- Ir(111)-(2×2)-O (θ = 1/4, fcc sites), surface Ir atom (bonded to H and 9 Ir; 1.2 Å below the adsorbate-free surface's top heavy atom) beside reacted SiH4 (split into SiH2 (on Ir and O) and 2 × H (on Ir)), adsorption density 0.98 nm⁻²: RPBE ΔSCF on r2SCAN+rVV10 geometries (remark: its lab check passed, but had no case like this; other products may be lower) Fermi-referenced Ir 4f7/2 XPS binding energy calibrated to a single measured peak 60.16 eV, binding energy offset of the iridium 4f7/2 photoemission peak from the substrate's own peak -0.65 eV
- orthorhombic ordered Hf$_{0.5}$Zr$_{0.5}$O$_2$ (Cmmm), B substitutional on O, at the 4j Wyckoff position with 2 Hf and 1 Zr nearest neighbors at an average distance of 2.10 Å: DD-RSH-CAM (remark: a further charge may be stable) most positive stable charge state 5 e, lowest stable defect charge state -3 e